Simulation summary

Q: What does r²SCAN give for CuCo4NiGa2 (R-3m)?
A: The density is 9.120 g/cm³, the mean distance to the nearest neighbour is 2.438 Å, the lattice constant a is 4.001 Å, the lattice constant c is 19.60 Å and the mean distance from the Cu site to its 8 nearest neighbours is 2.452 Å.

Q: What does r²SCAN give for Hf<sub>4</sub>Co (Ibam)?
A: The density is 13.02 g/cm³, the mean distance to the nearest neighbour is 2.657 Å, the lattice constant a is 5.823 Å, the lattice constant b is 13.00 Å, the lattice constant c is 5.210 Å and the mean distance from the Hf site to its first shell of neighbours is 3.099 Å.